Computed values

crystal	space group	case	functional	result
AgZn2GaS4	I-42m, #121	-	HSE06, of the electrons alone, at long wavelengths	birefringence 0.018; refractive index 2.334
(100) orthorhombic GdCrO3 surface	-	-	r2SCAN meta-GGA	surface energy 1.69 J/m2
AgCuCdSiTe4	I-4, #82	-	HSE06+D3	calculated least direct gap 1.32 eV; density 6.04 g/cm³; energy above competing phases 10 meV/atom
AuCrO4	P-1, #2	-	r2SCAN+U	free path beyond which half of the heat is carried at 300 K by the Boltzmann equation in r2SCAN+U 62.8 nm; share of the heat-carrying phonons' scattering that is by four-phonon collisions at 300 K by the Boltzmann equation in r2SCAN+U 4.1 %
Fe4RhGe	P4/mmm	-	r2SCAN meta-GGA	density 8.91 g/cm³; energy above competing phases 127 meV/atom; cohesive energy 4.73 eV/atom; states at Fermi level 0.38 per eV per atom
CsYCdSe3	Cmcm, #63	temperature: 300	HSE06 hybrid DFT	lattice thermal conductivity in its best direction at 300 K by the Boltzmann equation in HSE06 1.44 W/(m K); mean lattice thermal conductivity with one isotope of each element at 300 K by the Boltzmann equation in HSE06 0.89 W/(m K); share of the heat-carrying phonons' scattering that is by four-phonon collisions at 300 K by the Boltzmann equation in HSE06 20.9 %; free path beyond which half of the heat is carried at 300 K by the Boltzmann equation in HSE06 4.7 nm; lattice thermal conductivity along a at 300 K by the Boltzmann equation in HSE06 1.44 W/(m K); lattice thermal conductivity along b at 300 K by the Boltzmann equation in HSE06 0.32 W/(m K)
BaCd	Pm-3m, #221	-	r2SCAN meta-GGA	logarithmic mean energy of the phonons that couple in r2SCAN 6.5 meV; London penetration depth without defects in r2SCAN 52 nm; coherence length without defects in r2SCAN 1992 nm; product of λ and the phonons' mean square energy in r2SCAN 25 meV²
TiFe2B4	Immm	(112) surface	r2SCAN meta-GGA	work function 4.73 eV